Calculated properties

α-Ge, Al on a lattice site, at the measured lattice, charge -1
functional: r2SCAN
Bader charge of Ge (mean over 4 atoms 2.4 Å from the defect's centre): -0.47 e
Bader charge of Ge (mean over 11 atoms 4.0 Å from the defect's centre): 0.00 e

gas-phase abstraction Co(tmeda)Cl2 + H → Co(CH3N(CH2)CH2CH2N(CH3)CH3)Cl2 + H2, tmeda: tetramethylethylenediamine
functional: transition-state theory with Eckart tunneling on ωB97M-V//ωB97X-D3(BJ)
remark: not checked against measurements; spin-contaminated
log10 of the rate constant in cm³ molecule⁻¹ s⁻¹ (100 °C, high-pressure limit): -21.1
log10 of the rate constant in cm³ molecule⁻¹ s⁻¹ (200 °C, high-pressure limit): -19.3
log10 of the rate constant in cm³ molecule⁻¹ s⁻¹ (300 °C, high-pressure limit): -18.1
log10 of the rate constant in cm³ molecule⁻¹ s⁻¹ (400 °C, high-pressure limit): -17.1

gas-phase dissociative ionization e⁻ + SnH3(SMe) → SnH2(SMe) + H⁺ + 2 e⁻
functional: ωB97M-V//ωB97X-D3(BJ)
remark: not checked against measurements
thermochemical threshold energy at 0 K: 16.54 eV

gaseous AsO2Cl, name: chlorodioxoarsenic
functional: binary-encounter-Bethe (BEB) theory on Hartree-Fock orbitals with an ωB97M-V threshold
remark: not checked against measurements
electron-impact ionization rate coefficient (Maxwellian electrons, kT = 2 eV): 5.2e-17 m³/s
electron-impact ionization rate coefficient (Maxwellian electrons, kT = 3 eV): 6.8e-16 m³/s
electron-impact ionization rate coefficient (Maxwellian electrons, kT = 5 eV): 6.4e-15 m³/s
electron-impact ionization rate coefficient (Maxwellian electrons, kT = 10 eV): 4.3e-14 m³/s

gas-phase electron-impact dissociative ionization HfOI + e⁻ → I⁺ + HfO + 2e⁻
functional: ωB97M-V//ωB97X-D3(BJ)
remark: not checked against measurements; includes a large, rough spin-orbit shift
thermochemical threshold energy at 0 K: 12.93 eV

beta-Si3N4 (P63/m), Ca on Si's site
functional: HSE06
remark: this charge state isn't settled
distance from the Ca atom to its nearest neighbour, N (charge -1): 2.22 Å
displacement of the Ca atom from the lattice site (charge -1): 2.10 Å
distance from the Ca atom to its nearest neighbour, N (charge -2): 2.11 Å
displacement of the Ca atom from the lattice site (charge -2): 0.19 Å

COOH adsorbed on Al-terminated RuAl(100)
functional: optB88-vdW//rev-vdW-DF2
remark: the same calculation in rev-vdW-DF2 missed its lab check
formation energy (against H2O(g), CH4(g) and H2(g)): 0.66 eV

Ir(111) slab with a p(2×2) array of O adatoms in threefold fcc positions (¼ monolayer), Cl atom (bonded to Si, and to Ir of the surface) of intact adsorbed SiMe3Cl, coverage 0.98 per nm²
functional: RPBE ΔSCF on r²SCAN+rVV10 geometries
remark: its lab check passed, but had no case like this; at best metastable, as a reacted form is lower
core-level Cl 2p3/2 binding energy (from the Fermi level, calibrated to one measured line): 199.24 eV

Ga-substitutional Ge in freestanding ML GaSe
functional: HSE06
most stable charge with Fermi level in mid gap: 1 e
highest stable charge: 1 e
lowest stable charge: -1 e

perovskite cell of 4 SrTiO₃ units with 1 of its titanium atoms replaced by zirconium, (001) film at +1% biaxial strain, space group P1
functional: r²SCAN+rVV10
remark: not checked against measurements; for one orientation of the dopants
largest displacement of O from its ideal site: 0.32 Å

one Mg adatom on Stone-Wales-defective free-standing graphene
functional: HSE06+rVV10 on r²SCAN+rVV10 geometries
remark: the same calculation in r2SCAN+rVV10 missed its lab check
binding energy (at its deepest site, against the free atom, positive if bound): 0.00 eV
energy relative to the free atom (at the transition state for passing through): 5.40 eV
energy relative to an adatom on the pristine sheet (at its deepest site): 0.17 eV
energy relative to an adatom on the pristine sheet (at the transition state for passing through): 5.57 eV

Ru(CH2CHCHCH2)(PhEt) adsorbed on Ru(10-15), PhEt: ethylbenzene
functional: rev-vdW-DF2
shortest bond from adsorbate Ru to surface Ru: 2.64 Å
shortest bond from adsorbate C to surface Ru: 2.13 Å
shortest bond from adsorbate H to surface Ru: 2.00 Å
longest C-C bond length within the adsorbate: 1.54 Å
longest Ru-C bond length within the adsorbate: 2.28 Å

product complex of the gas-phase reaction Ru(C2H5)Cp(CO)2 + Si(NH2)4 → Ru(NH2)Cp(CO)2 + Si(NH2)3(CH2CH3), singlet; second reactant: a molecular model of an amino group; surface modeled: silicon nitride
functional: ωB97X-D3(BJ)
Si-C distance (bond that the reaction forms): 1.87 Å
Si-C Mayer bond order (bond that the reaction forms): 1.08

w-Al₀.₈₃Sc₀.₁₇N:Y with Y at 4.17% of cation sites, stress-free, one quasi-random Al38Sc8Y2N48 cell, uniform polarization reversal through the layered hexagonal structure
functional: r2SCAN
spontaneous polarization (half the charge switched along c): 120.6 μC/cm²

single Ge impurity atom in fluorosilicate glass (FSG) (SiOF) with 7% F, mean over cells' lowest sites
functional: r²SCAN+rVV10 on r²SCAN geometries
remark: not checked against measurements; the glass is a bond-switching model
transition level above valence band (+2/+1): 2.02 eV
transition level above valence band (+1/0): 3.30 eV

gaseous OsI4, name: osmium tetraiodide
functional: ωB97M-V//ωB97X-D3(BJ)
remark: not checked against measurements
vertical ionization energy: 8.24 eV
adiabatic electron affinity: 3.58 eV

non-crystalline TiO₂ with 4.1 surface OH groups per square nanometer, reaction O-H* + MoCl5 → O-MoCl4* + HCl at a full inhibitor layer of trimethoxy(propyl)silane (bound by Si(nPr)(OMe)3 + H* → SiC5H13O2* + CH4O; 2.0 per nm²), less one molecule per cell,, 1.46 nm² cell, gas at 10 Pa
functional: transition-state theory on rev-vdW-DF2//r²SCAN+rVV10
remark: not checked against measurements; one patch of a glass that a learned potential made; with estimated vibrations
log10 of the net rate per site in s⁻¹, ignoring competing reactions (250 °C): 1.4
log10 of the net rate per site in s⁻¹, ignoring competing reactions (400 °C): 0.9
log10 of the net rate per site in s⁻¹, ignoring competing reactions (550 °C): 0.6

atomic Cl adsorbed on Si0.5Ge0.5(100), with OH on each dimer's Si and H on its Ge, on alternate sides of the row, coverage 0.82 per nm²
functional: RPBE-D3//r²SCAN+rVV10
remark: not checked against measurements; one random arrangement of the alloy; a bond of the surface opens
adsorption energy (negative if bound): -2.22 eV
adsorption energy (against half a free Cl2 molecule): -0.92 eV

reaction BC* → B* + C* on Al-terminated γ-TiAl(110)
functional: r²SCAN+rVV10//rev-vdW-DF2
remark: the same calculation in rev-vdW-DF2 missed its lab check; the slab's lower magnetic state isn't used
activation barrier from the adsorbed reactant: 1.27 eV

gaseous CF2=CH, name: 2,2-difluorovinyl radical
functional: B2GP-PLYP-D3(BJ)//ωB97X-D3(BJ)
adiabatic electron affinity: 1.87 eV

the gas-phase dissociative electron attachment e⁻ + SnF4(NMe3) → SnF3(NMe3)⁻ (as loosely held pieces) + F
functional: r²SCAN-D4//ωB97X-D3(BJ)
remark: not checked against measurements
thermochemical threshold energy at 0 K: 1.71 eV

m-HfO₂, Hf-site Ag, net spin 0 μB at charge -1 and 1 μB at charge -2
functional: DD-r²SCAN
remark: such values missed their lab check
relaxation energy (charge -1, from the geometry of charge -2): 1.20 eV
Huang Rhys factor (charge -1, from the geometry of charge -2): 36
effective phonon energy (charge -1, along the -1/-2 configuration coordinate): 28 meV
relaxation energy (charge -2, from the geometry of charge -1): 1.29 eV
Huang Rhys factor (charge -2, from the geometry of charge -1): 43
effective phonon energy (charge -2, along the -1/-2 configuration coordinate): 26 meV

gas-phase dissociation Ir(allyl)(CO)2 → Ir(allyl)(CO) + CO
functional: r²SCAN-D4//ωB97X-D3(BJ)
remark: not checked against measurements
bond dissociation energy at 0 K: 2.79 eV

electron-impact fragmentation of SO₂F gas into the cation SOF⁺ and the atomic anion O⁻
functional: r²SCAN-D4//ωB97X-D3(BJ)
remark: not checked against measurements
thermochemical threshold energy at 0 K: 12.35 eV